| Formula | Space group | Case | Functional | Remark | Result |
|---|---|---|---|---|---|
| SnGeSSe | - | 2D form | DFT-PBE | - | E_mix (reference: Sn₂SSe and Ge₂SSe sheets of the same type) -0.534 meV/atom |
| TaNb₃ | Fm3̄m | - | PET-OMat-S (machine-learned potential) | - | enthalpy of formation 0.00 eV per atom |
| Sn₃GeO₈ | Immm | neutral O vacancy (V_O) (site 3 of 3), 24-atom supercell, referenced to the pure elements | MACE-MPA-0 (machine-learned potential) | - | defect formation energy 4.04 eV |
| OsSb2 | Pnnm | Te substituting for Sb, 1 in 16 | DFT-PBE | - | cell parameter a 6.005 angstrom; unit-cell edge length b 6.743 angstrom; cell length c 3.277 angstrom; ⟨d_NN⟩ (dopant site, 6-fold coordination) 2.927 angstrom; ΔV_atom/V_atom 0.403 % |
| ZrCo₂ | Fd3̄m | neutral Co-on-Zr antisite (Co_Zr), cell size N_atoms = 24 | DFT-PBEsol | - | density of states within about 0.4 eV of the Fermi energy 1.349 states/eV per atom; spin polarization near E_F -28.50 %; maximum local spin moment 1.154 μB |
| Pd₃PtGe₂Si₂ | Pm | - | PET-OMat-S (machine-learned potential) | - | Voigt–Reuss–Hill shear modulus 48.04 GPa; VRH Young's modulus 129.2 GPa; frequency of the highest optical mode at Γ in the computed cell 350.3 cm-1; energy of mixing ΔE_mix (reference states: Pt₂GeSi and Pd₂GeSi, both in space group Pmn21) -1.486 meV/atom |
| Fe₃Pt | - | slab model of the (111) surface, thickness ≈ 9 Å, Cu substituted for the outermost Fe | PW91 | doubtful | density of states within about 0.2 eV of the Fermi energy 0.925 states/eV per atom; spin polarization near E_F -58.91 % |
| WMoS₃Se | Cm | 2D form, 2-layer stack | r2SCAN+D3(BJ) | - | cleavage energy E_cl 0.47 J m⁻² |
| Cd₄HgTe₅(100) slab | Imm2 | 9.2-Å-thick slab | DFT-PBEsol | - | ionization potential 5.19 eV |
| MgCd₄Se₅(100) slab | I4̄m2 | 6.4-Å-thick slab | DFT-PBEsol | - | calculated E_gap 1.54 eV |
| Zn₂SSe | R3m | - | DFT-r2SCAN | - | cell parameter a 3.907 angstrom; cell length c 38.32 angstrom |
| CoAuIn₄(112̄0) slab | R3̄m | 9.1-Å-thick slab | DFT-PBE | - | work function Φ 4.22 eV |
| Ta2O5 | Cmmm | neutral Ta vacancy, under +1.5% of biaxial strain in the (001) plane, 42-atom cell | DFT-PBE | - | calculated gap between the highest occupied and lowest unoccupied levels 0.000 eV |
| Pd₄Au₃Ag₂In₃(010) slab | Imm2 | 12.6-Å-thick slab | MACE-MPA-0 (machine-learned potential) | - | surface formation energy 0.96 J m⁻² |
| BaAg2SnSe4 | I222 | neutral Ag-on-Sn antisite, 32-atom cell, from the pure elements | SevenNet-l3i5 (machine-learned potential) | - | defect formation energy 2.06 eV |
| β-TaNO(001) slab | - | 10.3-Å-thick slab | rVV10 | - | ionization potential 7.10 eV |